Computed values

crystal  symmetry  case  functional  remark  result
Mg2YAg  -  (110) thin film, thickness ~7 Å, Cd replacing the outermost Mg atoms  optPBE-vdW  -  calculated Eg 0.00 eV
K2FeC4O4  Fddd  Mn substituting for Fe, 1 in 4  HSE06 hybrid DFT  -  calculated maximum gap around the Fermi energy 2.884 eV; calculated electronic gap between occupied and empty levels 1.239 eV; M_tot per cell 1 μB; maximum site-projected spin moment 0.045 μB
Cd5Zn2S7  Cm  neutral Zn-site vacancy (site 2 of 2), 28 atoms/cell  DFT (PBEsol)  doubtful: it relaxed to a cell whose proportions differ from the given one's by over 8%  M_tot per cell 0.104 μB; maximum site-projected spin moment 0.025 μB
tetragonal CsAgCl2(100)  -  7.4 Å slab  PET-OMAD-S (machine-learned potential)  -  specific surface energy 0.18 J m-2
ordered Zr0.5Ti0.5NbN2  P3m1  -  DFT (PBEsol)  -  ΔHf -1.56 eV/atom
Li4BaBi2(10-10)  R-3m  7.0 Å slab  HSE12  doubtful: the cells may differ in a second way, such as a distortion that only some of them made, so their differences needn't come from the stated change  calculated Eg^dir 0.381 eV
TiP2O6F2  P-3  Si substituting for P, on 1 of 6 sublattice sites  rVV10  -  substitution energy 0.45 eV
LaIrSbO  P4/nmm  -  DFT (PBEsol)  -  elastic stiffness c33 93.01 GPa; elastic stiffness c44 53.86 GPa; Poisson's ratio (Voigt–Reuss–Hill average) 0.274; aggregate compressional wave velocity VP 4.050 km/s; S-wave velocity of the polycrystalline material 2.260 km/s; Debye temperature ΘD from the average sound velocity 278.9 K
K2NiO2  -  (110) thin film, thickness ~11 Å, Fe replacing the outermost Ni atoms  DFT (PBEsol)  -  ionisation energy 3.35 eV
TiNi2Si3  I4/mmm  Pd substituting for Ni (5-fold site), on 1 of 16 sublattice sites  r2SCAN meta-GGA  -  substitution energy 0.96 eV
MgLa9Sn2  P4/mmm  neutral Mg-on-La antisite (site 2 of 4), pure-element reservoirs, 24-atom supercell  PET-OMat-S (machine-learned potential)  -  E_form 0.43 eV
AuAlSe2  C2/m  -  DFT (PBEsol)  -  G_VRH 20.55 GPa; Hill-averaged Young's modulus 55.97 GPa; Poisson's ratio (Voigt–Reuss–Hill average) 0.362; aggregate compressional wave velocity VP 3.675 km/s; S-wave velocity of the polycrystalline material 1.710 km/s; Debye temperature ΘD from the average sound velocity 202.9 K
Ba2Nb2O7  P21  Cs substituting for Ba (12-fold site), on 1 of 8 sublattice sites  r2SCAN meta-GGA  doubtful  relative change in volume per atom 4.107 %
SrAuZnSi2  I-4m2  neutral Au-site vacancy, 25 atoms/cell  HSE06 hybrid DFT  -  density of states within about 0.4 eV of the Fermi energy 0.211 states/eV per atom
ordered BaIn2Ge0.5Sn1.5  P-4m2  neutral In-site vacancy (site 3 of 3), pure-element reservoirs, 30-atom supercell  r2SCAN meta-GGA  -  E_form 0.77 eV
Sr2LaAg6  P6/mmm  -  SevenNet-0 (machine-learned potential)  without LO-TO splitting  highest-frequency Γ mode without LO–TO splitting 146 cm-1
CuPN2  I-42d  Sn substituting for P, on 1 of 10 sublattice sites  HSE06 hybrid DFT  -  calculated maximum gap around the Fermi energy 2.571 eV; calculated electronic gap between occupied and empty levels 0.508 eV; M_tot per cell 1 μB; maximum site-projected spin moment 0.630 μB
BaLaPd2Ga2  P-3m1  Co substituting for Pd, 1 in 8  HSE06 hybrid DFT  -  substitution energy 2.44 eV
Pd5CuGa6  Cmmm  (010) surface, 19.5 Å film  DFT (PBEsol)  -  work function φ 4.76 eV
IrCo6Pt  P-6m2  neutral Pt-on-Co antisite (site 1 of 2), pure-element reservoirs, 24-atom supercell  r2SCAN meta-GGA  -  E_form 0.09 eV
MgCu2SiS4  Pmn21  Ge substituting for Si, on 1 of 4 sublattice sites  HSE06 hybrid DFT  doubtful: it includes the strain energy of another functional's geometry  substitution energy 1.00 eV
SrMg2Ag4(100)  I4/mmm  10.7 Å slab  HSE06 hybrid DFT  -  work function φ 3.79 eV
CoPtNi2Al4  P4mm  (110) surface, 4.1 Å film  r2SCAN meta-GGA  -  magnetic moment 0.25 Bohr magnetons per atom
Mg2ZnWO6  R3  Ag substituting for Mg (site 2 of 2), on 1 of 8 sublattice sites  HSE06 hybrid DFT  -  calculated maximum gap around the Fermi energy 2.931 eV; calculated electronic gap between occupied and empty levels 0.000 eV; M_tot per cell 1 μB; maximum site-projected spin moment 0.467 μB
Al5BN3As3  P3m1  O substituting for N (site 1 of 3), on 1 of 12 sublattice sites  SevenNet-l3i5 (machine-learned potential)  doubtful: it relaxed to a cell whose proportions differ from the given one's by over 8%  substitution energy -1.65 eV
Sc3RuCoAl2Ga2  Pm  -  DFT-LDA  -  density of states within about 0.4 eV of the Fermi energy 0.580 states/eV per atom
MgZn2Te3  C2221  -  AM05  -  calculated Eg 1.64 eV
ScZn2  P-62m  neutral Zn-site vacancy (next to 3 Sc and 6 Zn), 27-atom host supercell, Sc-rich regime  DFT (PBEsol)  -  E_form 0.69 eV
Ca2AsI  P3m1  -  r2SCAN meta-GGA  -  unit-cell edge length a 4.451 Å; length of lattice vector c 8.055 Å
Ba3Ti2PbO9  Amm2  neutral Ti-site vacancy, 30 atoms/cell  r2SCAN meta-GGA  -  M_tot per cell 4 μB; maximum site-projected spin moment 1.054 μB
TeS2  C2  -  HSE06+D3  -  average layer spacing d_avg 4.222 Å
CuAu-type NiPt  -  Ag substituting for Ni, on 1 of 16 sublattice sites  SevenNet-l3i5 (machine-learned potential)  -  substitution energy 1.00 eV